Fe6AlSi (P4/mmm); r2SCAN; real part of the dielectric constant at a wavelength of 633 nm: -11; ε2 at 633 nm: 28
CaAg4Bi (F-43m); r2SCAN (remark: metallic, and in good metals electrons carry most of the heat); bulk-to-shear modulus ratio: 2.98; longitudinal wave velocity: 3.44 km/s; transverse sound velocity: 1.66 km/s; average sound velocity: 1.86 km/s; Debye temp.: 199 K; κ_min: 0.49 W/m·K
Na2IrF6 (P42/mnm); r2SCAN; hole effective mass in the ab plane: 8.8 mₑ
Sr3Pt7In2 (R-3m); r2SCAN; ε2^inter(3 eV): 9.0; ε2^inter(5 eV): 5.3
BaCo(SeO3)2 (C2/c); r2SCAN+U; cell volume per atom: 16.6 Å³ per atom
ZrPt5Cu2 (I4/mmm); r2SCAN; enthalpy of formation: -0.63 eV/atom
Y4InAlO (Cmcm); r2SCAN; shear elastic modulus: 42.4 GPa; Young's modulus of elasticity: 106 GPa; Poisson's ratio σ: 0.25; ρ: 4.93 g/cm³; bulk modulus B: 69.3 GPa; A^U: 0.40
Sc4Au2O (I4/mmm); r2SCAN; (ρλ)_max (worst transport axis): 30.2 ×10⁻¹⁶ Ω m²; current spin polarization: -10 %
CuAu5 (P4/mmm); r2SCAN; cell volume per atom: 16.5 Å³ per atom
HgGaAlTe4 (I-4); r2SCAN+rVV10 shifted to the HSE06 gap; n⊥c (λ = 589 nm): 3.56; refractive index at 589 nm for light polarized along c: 3.54
Cs2NaNiCl6 (P-3m1); r2SCAN; Curie transition temperature: 101 K; mean-field ordering temperature: 210 K; θCW: 210 K; magnon energy bandwidth: 164 meV
Y2RhBi (P2_1/m); r2SCAN+rVV10; ε2^inter(0.5 eV): 23; ε2^inter(0.75 eV): 26; ε2^inter(1 eV): 28; ε2^inter(1.25 eV): 27; ε2^inter(1.5 eV): 24; ε2^inter(2 eV): 17
Hf3GeN2 (P6_3/mmc); r2SCAN; ε2^inter(0.5 eV): 55; ε2^inter(0.75 eV): 50; ε2^inter(1 eV): 39; ε2^inter(1.25 eV): 38; ε2^inter(1.5 eV): 37; ε2^inter(2 eV): 31
CuMnTiS4 (Imma); r2SCAN; C44: 45.1 GPa; C55: 43.2 GPa; C66: 22.8 GPa
CaZn6Ga2 (P4/mmm); r2SCAN; avg. Bader charge (Ca): 1.38 e; avg. Bader charge (Zn): -0.06 e; avg. Bader charge (Ga): -0.52 e
C8H12CuN6O6S2 (P2_1/c); r2SCAN+rVV10; formation energy relative to the convex hull: 465 meV atom⁻¹; atomisation energy per atom: 4.31 eV/atom; ρ: 1.88 g/cm³